Computed values

scandium tin bismuth telluride (Sc4SnBiTe2) [P2/m] by r2SCAN+D3(BJ)-ATM+SOC (remark: doubtful: it includes the strain energy of another functional's geometry) → formation energy per atom -1.1 eV per atom
Co7Ga [I4/mmm] by GGA-PBEsol → formation energy per atom 0.0 eV per atom
barium cobalt germanide (BaCo2Ge2) [I4/mmm] by r²SCAN (remark: doubtful: it includes the strain energy of another functional's geometry) → formation energy per atom -0.3 eV per atom
TiTaCo4Ni2 intermetallic [Pmm2] by PET-OMat-S (machine-learned potential) → formation energy per atom -0.3 eV per atom
MnPbTeO6 [P312] by r²SCAN (remark: not the ground state) → formation energy per atom -1.6 eV per atom
HfFeIr2 intermetallic [P4/mmm] by GGA-PBEsol → formation energy per atom -0.5 eV per atom
palladium telluride (Pd2Te) [P63/mmc] by SevenNet-l3i5 (machine-learned potential) → formation energy per atom -0.2 eV per atom
BaSrTl4O4 [P2/m] by r2SCAN+rVV10 → formation energy per atom -1.6 eV per atom